Calculated properties

## Tl4Pt2S2TeSe (Cm)
HSE06 hybrid DFT results
heat of formation: -0.42 eV/atom

## zinc-blende AlSb
GLLB-SC results
theoretical minimum direct band gap: 2.602 eV
experiment: smallest direct gap = 2.32 eV

## Fe$_2$Ni$_2$Ga (R$\bar{3}$m)
DFT (PBEsol) results
remark: without LO-TO splitting
highest optical phonon frequency at Γ: 265 cm⁻¹

## Zr$_4$In$_2$BN (P$\bar{3}$m1)
r2SCAN meta-GGA results
heat of formation: -0.88 eV/atom

## FrKCl$_2$ (R$\bar{3}$m)
HSE06 hybrid DFT results
theoretical band-gap energy: 5.79 eV

## BaLaCu$_2$Ge$_2$ (P4mm)
r2SCAN meta-GGA results
mass per unit volume: 6.416 g/cc
average nearest-neighbor distance: 2.745 Å
lattice parameter a: 4.398 Å
lattice parameter c: 7.341 Å
mean distance between the copper site and the 4 closest atoms: 2.561 Å

## Ru$_3$Sb$_2$ (P$\bar{3}$m1)
HSE06 hybrid DFT results
density of states N(E) averaged over approximately E$_F$ ± 0.2 eV: 0.397 states/eV per atom
G$_{VRH}$: 72.79 GPa
VRH Young's modulus: 194.1 GPa
elastic constant C$_{11}$: 309.3 GPa
elastic constant C$_{12}$: 152.3 GPa
elastic constant C$_{13}$: 145.6 GPa

## HfZrSnS$_6$ (Cm)
r²SCAN+D3(BJ) results
hole conductivity effective mass (directional harmonic mean): 0.915 m0
highest zone-center phonon frequency of the computed cell: 340.9 cm⁻¹
ΔH$_{mix}$ relative to Hf$_2$SnS$_6$ (C2/m) and Zr$_2$SnS$_6$ (C2/m): 0.225 meV atom⁻¹

## BaIrRhO6 (P312)
MACE-MPA-0 (machine-learned potential) results
remark: without LO-TO splitting
highest optical phonon frequency at Γ: 600 cm⁻¹

## KNa$_2$AsO$_4$ (I$\bar{4}$2m)
HSE06 hybrid DFT results
remark: doubtful
hole conductivity effective mass (directional harmonic mean): 4.669 m0

## CaAg$_2$ (Imma)
r2SCAN meta-GGA results
intrinsic resistivity at 300 K: 7.7 μΩ-cm

## TaCu$_3$ (Pm$\bar{3}$m)
HSE12 results
remark: without LO-TO splitting
highest optical phonon frequency at Γ: 147 cm⁻¹

## LaCdAsO (P4/nmm), on the lattice of LaZnAsO
r2SCAN meta-GGA results
wavenumber of the lowest-lying optical phonon at the Brillouin zone centre (negative if imaginary): 68.51 cm⁻¹

## LaNiO4 (P-1), -2% uniaxial strain along [001]
DFT (PBEsol) results
wavenumber of the lowest-lying optical phonon at the Brillouin zone centre (negative if imaginary): 98.15 cm⁻¹

## Rb2ICl (Amm2)
HSEsol results
transverse elastic wave velocity in the polycrystal: 1.347 km/s
θ$_D$ from elastic constants: 129.1 K

## CsLiMnTe$_2$ (I$\bar{4}$m2), (001) biaxial strain, ε = -0.8%
r2SCAN meta-GGA results
remark: not the ground state
max. atomic spin moment m$_s$: 4.547 Bohr magnetons
total energy per atom referenced to zero strain: 0.574 meV atom⁻¹
⟨σ$_∥$⟩ (tension positive): -0.350 GPa